compound  system  theory  remark  result
elementary step acac* → CH3C(O)CC(CH3)O* + H* on the (110) surface of molybdenum  acac: acetylacetonate  optB88-vdW//rev-vdW-DF2  not checked against measurements  reaction energy (each species adsorbed separately) -0.47 eV
amorphous TiO2 film surface with an areal OH density of 4.1/nm²  reaction O-H* + Ru(tmm)(CO)3 → O-Ru(CO)3(tmm·H)* (Ru(tmm)(CO)3 = tricarbonyl(trimethylenemethane)ruthenium) at a full inhibitor layer of butanethiol (bound by BuSH + OH* → C4H9S* + H2O; 2.7 per nm²), simulation cell cross-section 1.46 nm²  r²SCAN+rVV10  not checked against measurements; a surface atom is drawn up, over an unknown barrier; one patch of a glass that a learned potential made  reaction energy (from the separated reactants to the adsorbed products) -0.36 eV
gas-phase reaction ZnH(OEt) → Zn(OEt) + H  -  a collision-limit estimate on ωB97M(2)//PBE0-D3(BJ)  not checked against measurements  log10 of an upper bound on the high-pressure rate constant in s⁻¹ (200 °C) -21.1; log10 of an upper bound on the high-pressure rate constant in s⁻¹ (300 °C) -14.5; log10 of an upper bound on the high-pressure rate constant in s⁻¹ (400 °C) -9.9
GaN, layered hexagonal, buckling suppressed by constraint, Sc dopant on 41.7% of cation sites  lattice-matched in plane to wurtzite (0001), biaxially strained by -2%, one SQS supercell (Ga28Sc20N48)  DFT (r2SCAN)  not checked against measurements  energy relative to the wurtzite film 392.1 meV per formula unit